DFT results

Li2ZnSi3 in P3m1 was studied in rSCAN (remark: doubtful: it includes the strain energy of another functional's geometry), where its formation energy per atom equals -0.13 eV per atom.
The (11-20) surface of Ga2Al3As5 in Cm (4.0 Å film) was studied in DFT (PBEsol), where its surface formation energy equals 0.63 J/m².
Within DFT (PBEsol), cubic barium fluoride in Fm-3m, no. 225 is found to have a lattice parameter a of 6.178 Å. As measured, BaF2 (Fm-3m) has a = 6.196 Å (fluorite, 298 K).
An ultrathin sheet of antimony tribromide (SbBr₃) in R-3, no. 148 (1-layer slab) was studied in DFT (LDA), where its ionisation energy equals 7.21 eV.